Calculated properties

compound	symmetry	system	functional	remark	result
zinc-blende SiGe	F-43m	Sb on Si's site next to a vacancy of Ge, an ordered alloy, net spin 1 μB at charge 0 and 0 μB at charge -1	r2SCAN	the same atoms are lower as another defect; may be a broken-symmetry spin state; it has rearranged away from the named sites; this method missed its lab check	(0/-) defect level above the top of the valence band 0.47 eV; (0/-) defect level below the bottom of the conduction band 0.30 eV
alpha-ThSi2-type lanthanum digermanide	-	r2SCAN-relaxed structure	r2SCAN + Boltzmann transport with a constant mean free path	this method missed its lab check	initial slope dρ_H/dB of the ordinary Hall resistivity for B ∥ a at 295 K (negative if electron-like) -3.02 ×10⁻¹⁰ m³/C; ordinary Hall resistivity per unit field ρ_H/B at 295 K for weak B along c (negative for electron-like conduction) -11.9 ×10⁻¹⁰ m³/C; orientationally averaged weak-field ordinary Hall coefficient at 295 K -5.98 ×10⁻¹⁰ m³/C
hydrogen-free a-SiOC containing 9 at.% carbon (Si42C10O64 cell)	-	one H2O molecule, lowest-energy solute site in one amorphous cell, centred 2.61 Å from the nearest atom of the solute-free host, minimum solute–host separation r(H–O) = 2.09 Å	r2SCAN+rVV10	not checked against measurements; the glass is a bond-switching model; for the intact gas, which may also react with the glass	binding energy of the dissolved species in the host (free gas as zero, negative if bound) -0.60 eV; zero-point energy (ZPE) contribution to the energy of solution 0.09 eV
TaRhP	Pnma	relaxed using the r2SCAN functional, b the shortest axis and c the longest	r2SCAN + SOC	-	specific Sharvin conductance, (111) plane 0.444 ×10¹⁵ S/m²
zincblende gallium arsenide	F-43m	chlorine substituting for arsenic, charge 0, atom: Ga with 3 As at 2.40 to 2.44 Å and 1 Cl at 2.41 Å, 2.4 Å from the defect	r2SCAN	-	ground-state Bader charge of Ga 0.76 e; Ga Bader charge variation ΔQ with respect to the perfect lattice 0.09 e
otherwise clean Si(001)-2×1, calculated in a cell of four dimers	-	reaction H* + H* → H2(g) (recombinative desorption) at neighbouring atoms of two dimers in one row (Si-H and Si-H), 1.18 nm² surface cell	r2SCAN+rVV10	not checked against measurements; a bare dimer is flat rather than buckled in some state; a state with two lone dangling bonds may have a lower, spin-polarized form; includes a rearrangement after desorption	E_des of the gaseous product -0.15 eV
Ti-doped polar orthorhombic Hf0.5Zr0.5O2 (Pca2₁) with Ti on 6.25% of cation sites	-	(111) film, +2% biaxial strain, Hf15Zr15Ti2O64 SQS cell, single domain, axis 1 = long axis, axis 3 ∥ P (fluorite reference)	PBEsol	not checked against measurements	C44 76 GPa; C55 53 GPa; C66 100 GPa
monoclinic ZrO2	P21/c	C on O's site next to Ge on Zr's site, charge +2, on the O site with 3 Zr at 2.05 to 2.16 Å, atom: O with 1 C at 1.28 Å and 2 Zr at 2.21 to 2.46 Å, 1.3 Å from the defect	r2SCAN	-	ground-state Bader charge of O -1.29 e; O Bader charge variation ΔQ with respect to the perfect lattice 0.01 e